compound, space group, method, density [g/cm³], energy above the convex hull of competing phases [meV per atom], cohesion energy [eV atom⁻¹]
BeHgTe₂, I4̄2d, DFT (r2SCAN), 6.85, 19, 2.51